Calculated properties

| compound | system | method | mean Bader charge of La [e] | mean Bader charge of Zr [e] | mean Bader charge of Gd [e] | mean Bader charge of O [e] |
|---|---|---|---|---|---|---|
| P21/c monoclinic ZrO2 with 3.12% La and 3.12% Gd cation-site substitution and 1.56% compensating O-site vacancies | zero stress, one Zr30LaGdO63 special quasirandom structure (SQS) | r2SCAN+rVV10 | 2.13 | 2.68 | 2.20 | -1.34 |